DFT results

tetragonal Nb₂Co (space group I4/mmm) was studied in HSE06, where its density of states within about 0.2 eV of the Fermi level equals 0.652 states/eV per atom, its spin polarisation near the Fermi level equals 22.97 % and its largest spin moment on one atom equals 1.795 μB.

When unstrained PdP2 (C2/c) is measured, the band gap is 0.65 eV. Within HSE06, monoclinic PdP₂ (palladium diphosphide) (space group C2/c) (keeping the PdAs₂ lattice) is found to have a computed band gap of 1.01 eV.

Within r²SCAN, HfTaCN (space group Pmma) (on the lattice of HfZrCN) is found to have an electron-phonon coupling constant λ of 0.748 and an electrons' mean free path at 300 K of 3.715 nm.

tetragonal HfZrMoAu (space group P4mm) was studied in WC (remark: doubtful: it includes the strain energy of another functional's geometry), where its energy of formation equals -0.38 eV per atom.

Within r2SCANh, tetragonal LaZr₂NbO₈ (space group I4̄) is found to have a computed band gap of 4.92 eV.

Within r²SCAN, monoclinic MgMnCu₄Si₂S₈ (space group Pm) is found to have a volume of 18.5 Å³ per atom.

Within LDA, tetragonal BeScAlSe₄ (space group I4̄) is found to have a mean electron mass of 0.85 electron masses.

IrAgZn4Si2 (space group P-6m2) was studied in PET-OMAD-S (machine-learned potential), where its energy of formation equals -0.07 eV per atom.